triclinic C18H34Ge4S2 (P-1); r2SCAN+rVV10 shifted to the HSE06 gap; refractive index at 589 nm (at 39° from b) 1.66; refractive index at 589 nm (at 40° from a) 1.81; refractive index at 589 nm (at 44° from c) 2.03
orthorhombic chromium trioxide (Pnma); r2SCAN+rVV10 shifted to the HSE06 gap; refractive index at 589 nm (along a) 2.27; refractive index at 589 nm (along b) 2.51; refractive index at 589 nm (along c) 2.41 [expt.: CrO3 (Ama2): refractive index = 1.874 (film, at 564 nm), refractive index = 1.634 (film, at 193 nm)]
tetragonal CsDyTe4 (P4/nbm); r2SCAN+rVV10 shifted to the HSE06 gap; refractive index at 589 nm (across c) 4.49; refractive index at 589 nm (along c) 2.62
tetragonal Cs2YbBr2F2 (I4/mmm); r2SCAN+rVV10 shifted to the HSE06 gap; refractive index at 589 nm (across c) 1.67; refractive index at 589 nm (along c) 1.73
orthorhombic BiSc2NbO8 (Cmmm); r2SCAN shifted to the HSE06 gap; refractive index at 589 nm (along a) 2.50; refractive index at 589 nm (along b) 2.15; refractive index at 589 nm (along c) 2.45
Cs2RbBiCl6 (P21/c); r2SCAN shifted to the HSE06 gap + spin-orbit coupling; refractive index at 589 nm (at 23° from a) 1.81; refractive index at 589 nm (at 11° from c) 1.82; refractive index at 589 nm (along b) 1.82
K2Co2PtO6 (C2/m); r2SCAN+U shifted to the HSE06 gap; refractive index at 589 nm (perpendicular to the ab plane) 2.01; refractive index at 589 nm (along b) 2.33; refractive index at 589 nm (along a) 2.33
AcFeHfO5 (C2/c); r2SCAN+U shifted to the HSE06 gap; refractive index at 589 nm (at 30° from a) 1.97; refractive index at 589 nm (at 52° from c) 2.03; refractive index at 589 nm (along b) 2.06